Calculated properties

Crystal; Space group; Functional; Calculated E_gap [eV]
CaBe4CN2; P-3m1; HSE06; 1.62